Simulation summary

At the r2SCAN level, ScSn (space group Cmcm, orthorhombic) shows an average QTAIM charge of Sc of 1.44 e and an average QTAIM charge of Sn of -1.44 e.